Computed values

Formula, Space group, Case, Theory, Remark, Result
Ni4 O8 Zn1, No. 166, "neutral O-site vacancy (3-fold site), cell size N_atoms = 26", r2SCAN, not the ground state, net spin moment of the cell 6 μB; largest spin moment on one atom 1.620 μB
Ba1 F1 La1 S2, No. 129, -, r2SCAN, -, volume 26.2 Å³/atom